DFT results

amorphous multicomponent oxide with In, Ga and Zn cations in a mole ratio of 1:1:2, O atom (bonded to 1 Ga and 2 Zn; 3.51 Å from the defect) at interstitial H (charge -1; as a hydroxyl; nearest metals Zn at 2.5 Å, Zn at 2.5 Å, Zn at 2.6 Å, Ga at 2.7 Å and In at 2.8 Å); r²SCAN (remark: such values missed their lab check; a learned potential made the glass; metals trap two of the electrons, and in HSE06 such forms are almost never as stable as charge +1; includes a lasting rearrangement of the glass); quadrupole coupling C_Q of ¹⁷O 4.63 MHz; field-gradient asymmetry η 0.84
perovskite SrTiO3 with 3 Ba for Sr in 4 formula units, lowest arrangement found, (001) film at 0% biaxial strain, space group Pm, pseudocubic axes a ≤ b; PBEsol on r²SCAN+rVV10 geometries (remark: not checked against measurements; for one orientation of the dopants); mean Born effective charge of Ba along a 2.78 e; mean Born effective charge of Ba along b 2.78 e; mean Born effective charge of Ba along c 2.78 e; mean Born effective charge of Sr along a 2.60 e; mean Born effective charge of Sr along b 2.60 e; mean Born effective charge of Sr along c 2.61 e
[ZrCl4(H2O)2] in aqueous solution, octahedral, spin multiplicity 1; ωB97M-V/SMD//B3LYP-D4 with no outer waters; lowest Wiberg bond order from Zr to Cl 0.79; highest Wiberg bond order from Zr to Cl 0.92; lowest Wiberg bond order from Zr to water 0.33; highest Wiberg bond order from Zr to water 0.36
(3-aminopropyl)triethoxysilane adsorbed on amorphous SiO2 with 4.1 Si-CH3 per nm², adsorbed as the whole molecule, 0.69 per square nanometre; HSE06-D3//r²SCAN+rVV10 (remark: not checked against measurements; one small patch, and a learned potential made the glass); adsorption energy (negative if bound) -1.01 eV
Si0.5Ge0.5(100)-(2×1), with one F on each dimer atom, etch step (*Ge)2(*SiF)GeF + HF(g) → (*Ge)(*SiF)GeF2 + *GeH (HF breaking the Ge-Ge back bond), 1.22 nm² cell; HSE06-D3(BJ)//r²SCAN+rVV10 (remark: not checked against measurements; one random arrangement of the alloy); adsorption energy before reaction (negative if bound) -0.47 eV; reaction energy (from the separated reactants to the product) 0.30 eV
monoclinic HfO2 (P21/c), Si on Hf's site next to a vacancy of Hf, charge -3, spin 1/2, about C1 symmetry, nucleus: Hf with 7 O at 2.04 to 2.24 Å, 2.21 Å from the atom with the most spin; PBEsol on HSE06 geometries; net spin on the atom (in its Voronoi cell) -0.009 electrons
dissociative electron capture by gaseous BHBr to give BH⁻ and atomic bromine; CCSD(T)//ωB97X-D3(BJ) (remark: not checked against measurements); thermochemical threshold energy at 0 K 3.39 eV
free pair of neutral carbon and hafnium atoms, spin treatment: unrestricted, state: lowest found; scalar-relativistic r²SCAN; net number of unpaired spins (0.9 Å apart) 2; net number of unpaired spins (1 Å apart) 2; net number of unpaired spins (1.1 Å apart) 2; net number of unpaired spins (1.3 Å apart) 2; net number of unpaired spins (1.4 Å apart) 2; net number of unpaired spins (1.5 Å apart) 2